DFT results

| formula | space group | case | theory | remark | computed smallest direct gap [eV] |
|---|---|---|---|---|---|
| MgPbS2 | P3m1, trigonal | - | HSE06@PBE | - | 2.433 |
| HfSiC2 | Pm, monoclinic | on the lattice of TiSiC2 | PBE | - | 0.401 |
| ScYN2 | P3m1, trigonal | +3% uniaxial strain along [0001] | PBE | doubtful: the gap is so narrow that the bands may be crossed or inverted | 0.663 |
| PbSrBr4 | P4/nmm, tetragonal | - | HSE06 | - | 3.831 |